monoclinic Mg3Al2P4 (magnesium aluminum phosphide) [C2/c]; PET-OMat-S (machine-learned potential) (remark: without LO-TO splitting); top optical phonon 426 cm-1
tetragonal ordered Hf0.2Ti0.8N [I4/mmm]; BEEF-vdW; density of states within about 0.2 eV of the Fermi level 0.435 states/eV per atom